Computed values

| compound | symmetry | theory | energy of mixing from ZnCN2 and ZnCP2 in the I-42d structure [meV/atom] |
|---|---|---|---|
| Zn4C4PN7 | P1 | DFT (PBEsol) | 18.88 |